Calculations on gaseous AlMe(iBu) (name: isobutyl(methyl)aluminium) with binary-encounter-Bethe (BEB) theory on Hartree-Fock orbitals with an ωB97M-V threshold (remark: not checked against measurements) yield a peak total electron-impact ionization cross section of 17.4 Å² and an electron energy at the peak of the ionization cross section of 68 eV.

Calculations on gaseous FeH (name: iron monohydride) with binary-encounter-Bethe (BEB) theory on Hartree-Fock orbitals with an ωB97M-V threshold (remark: not checked against measurements; Hartree-Fock's electronic state may differ from DFT's) yield a peak total electron-impact ionization cross section of 4.33 Å² and an electron energy at the peak of the ionization cross section of 56 eV.

Calculations on gaseous SnCl2I2 (name: dichlorodiiodotin) with binary-encounter-Bethe (BEB) theory on Hartree-Fock orbitals with an ωB97M-V threshold (remark: not checked against measurements) yield a peak total electron-impact ionization cross section of 18.8 Å² and an electron energy at the peak of the ionization cross section of 61 eV.

Calculations on gaseous Nb(OMe)2 (name: dimethoxoniobium) with binary-encounter-Bethe (BEB) theory on Hartree-Fock orbitals with an ωB97M-V threshold (remark: not checked against measurements; Hartree-Fock's electronic state may differ from DFT's) yield a peak total electron-impact ionization cross section of 13.9 Å² and an electron energy at the peak of the ionization cross section of 78 eV.